DFT results

According to rVV10, CdSnBr4 (P4/nmm, No. 129) has a lowest Γ-point phonon frequency excluding acoustic modes (imaginary reported as negative) of -53.90 cm^-1.